Computed values

r²SCAN+rVV10//rev-vdW-DF2 predicts that the reaction N2H4* → NH2NH* + H* on Ru(10-15) precovered with 1.8 (EtCp) per nm² (1.69 nm² cell) (remark: the same calculation in rev-vdW-DF2 missed its lab check on clean surfaces' barriers) has a forward barrier Ea,fwd, referenced to the adsorbed reactant of 0.67 eV and a transition-state energy relative to the separately adsorbed products of 1.79 eV.
RPBE//rev-vdW-DF2 predicts that the reaction Rh(cod)(Cp)* → Rh(cyclo[CH2CH2CHCHCH2CHCHCH])(Cp)* + H* on Rh(111) precovered with 7.6 CO per nm² (1.57 nm² cell, cod: 1,5-cyclooctadiene) (remark: the barrier may be too high, as the path starts above the reactants' lowest state; the reactant is unbound in this method, so this means little) has a forward barrier Ea,fwd, referenced to the adsorbed reactant of 0.69 eV.
RPBE//rev-vdW-DF2 predicts that the reaction Ir(cyclo[CH2CHCHCHCHCH])(MeCp)* → Ir(MeCp)* + cyclo[CH2CHCHCHCHCH]* on Ir(100) (remark: a bond is so stretched that an adsorbate may be little more than its pieces; an adsorbate's ring lies on the surface, and has nearly left its metal; the barrier may be too low, as DFT didn't follow the whole path) has a forward barrier Ea,fwd, referenced to the adsorbed reactant of 0.37 eV.
r²SCAN+rVV10//rev-vdW-DF2 predicts that the bond-breaking step HCOOH* → COOH* + hydrogen adatom on molybdenum (110) with a preadsorbed PF₃ density of 3.6 nm⁻² (1.12 nm² cell) (remark: the same calculation in rev-vdW-DF2 missed its lab check on clean surfaces' barriers) has a forward barrier Ea,fwd, referenced to the adsorbed reactant of 0.47 eV, a transition-state energy relative to the separately adsorbed products of 0.90 eV and a ΔΔE_TS (covered − clean, each vs. gas phase) of -0.09 eV.
r²SCAN+rVV10//rev-vdW-DF2 predicts that Co(CH₂CHCH₂)(CO)₃(ads) → Co(CO)₃(ads) + CH₂CHCH₂(ads) on CoSi₂(111) (Si termination, H precoverage 8.1 nm⁻²) (1.49 nm² cell) (remark: the same calculation in rev-vdW-DF2 missed its lab check on clean surfaces' barriers; the layer has a lower arrangement that the search missed; a lower path may have been missed) has a forward barrier Ea,fwd, referenced to the adsorbed reactant of 0.53 eV.
RPBE//rev-vdW-DF2 predicts that Al(C₂H₅)F(ads) → AlF(ads) + C₂H₅(ads) on mixed-terminated (Al/Ru) RuAl(110) has a forward barrier Ea,fwd, referenced to the adsorbed reactant of 0.28 eV.
optB88-vdW//rev-vdW-DF2 predicts that the reaction HfCp(NH)Cl* → HfCpNCl* + H* on Hf/N-terminated HfN(100) (remark: the same calculation in rev-vdW-DF2 missed its lab check; the barrier may be too low, as DFT didn't follow the whole path) has a forward barrier Ea,fwd, referenced to the adsorbed reactant of 1.51 eV.
r²SCAN+rVV10//rev-vdW-DF2 gives the reaction Zr(MeCp)* → Zr(cyclo[C(CH3)CHCCHCH])* + H* on Al-terminated D023-ZrAl3(110) (remark: the same calculation in rev-vdW-DF2 missed its lab check) a forward barrier Ea,fwd, referenced to the adsorbed reactant of 1.85 eV.
r²SCAN+rVV10//rev-vdW-DF2 predicts that Al(CH₃)₂* → Al(CH₃)* + CH₃* on Co(0001) (remark: the same calculation in rev-vdW-DF2 missed its lab check) has a forward barrier Ea,fwd, referenced to the adsorbed reactant of 0.16 eV.
RPBE//rev-vdW-DF2 predicts that SiH₃Cl* → SiH₂Cl* + H* on Si-terminated C54-TiSi₂(111) with preadsorbed C₆H₆ at 1.7 nm⁻² (1.82 nm² cell) (remark: a pose with a barely broken bond is lower; an adsorbed state may be short-lived; the reactant is unbound in this method, so this means little) has a forward barrier Ea,fwd, referenced to the adsorbed reactant of 0.10 eV.
RPBE//rev-vdW-DF2 predicts that the reaction SiHCl3* → SiCl3* + H* on Si-terminated tetragonal MoSi2(112) precovered with 14.5 F per nm² (1.24 nm² cell) (remark: the surface itself rearranges; the layer has a lower arrangement that the search missed; the layer rearranges into a higher form than its reference, and a lower one may exist; may include a further rebuilding of the surface; the reactant is unbound in this method, so this means little) has a forward barrier Ea,fwd, referenced to the adsorbed reactant of 2.26 eV.
optB88-vdW//rev-vdW-DF2 predicts that the reaction Si₂H₆* → SiH₃SiH₂* + H* on Si-terminated Mo₃Si(110) precovered with 3.7 PF₃ per nm² (1.35 nm² cell) (remark: the same calculation in rev-vdW-DF2 missed its lab check on clean surfaces' barriers; the layer rearranges into a higher form than its reference, and a lower one may exist) has a forward barrier Ea,fwd, referenced to the adsorbed reactant of 0.13 eV, a transition-state energy relative to the separately adsorbed products of 0.52 eV, a transition-state energy referenced to the vapour-phase reactant of -0.74 eV and a ΔΔE_TS (covered − clean, each vs. gas phase) of 0.51 eV.
optB88-vdW//rev-vdW-DF2 gives the reaction CH3CH2CH2N(CH3)CH3* → CH3CHCH2N(CH3)CH3* + H* on Al-terminated Ni2Al3(10-11) (remark: the same calculation in rev-vdW-DF2 missed its lab check) a forward barrier Ea,fwd, referenced to the adsorbed reactant of 1.01 eV and a transition-state energy referenced to the vapour-phase reactant of -0.20 eV.
optB88-vdW//rev-vdW-DF2 predicts that dissociation of adsorbed CCHCHCHC into CCHCHCC* and H* on Si-terminated Mo₅Si₃(110) (remark: the same calculation in rev-vdW-DF2 missed its lab check; the barrier may be too low, as DFT didn't follow the whole path; a much lower path may exist) has a forward barrier Ea,fwd, referenced to the adsorbed reactant of 1.49 eV.
r²SCAN+rVV10//rev-vdW-DF2 gives the reaction Si2Cl6* → 2 SiCl3* on Co/Si-terminated CoSi(100) precovered with 1.3 iPr-amd per nm² (1.56 nm² cell, iPr-amd: N,N'-diisopropylacetamidinate) (remark: the same calculation in rev-vdW-DF2 missed its lab check on clean surfaces' barriers; only an estimate, as no saddle converged; the slab's lower magnetic state isn't used) a forward barrier Ea,fwd, referenced to the adsorbed reactant of 0.48 eV and a transition-state energy referenced to the vapour-phase reactant of -1.04 eV.
optB88-vdW//rev-vdW-DF2 predicts that the reaction Ni(Me-amd)2* → Ni(CH3NC(CH3)NCH2)(Me-amd)* + H* on Al/Ni-terminated NiAl(110) precovered with 5.5 C2H5 per nm² (1.64 nm² cell, Me-amd: N,N'-dimethylacetamidinate) (remark: the same calculation in rev-vdW-DF2 missed its lab check on clean surfaces' barriers; the layer rearranges into a lower form than its reference; the barrier may be far too high, as the path may not begin at the reactant's lowest pose; counts from the reactant's rearranged layer; the top may be too high, as its layer is in a higher form than the reactant's; the search may have missed a lower arrangement of the layer; getting through the layer probably has a higher barrier) has a forward barrier Ea,fwd, referenced to the adsorbed reactant of 2.00 eV.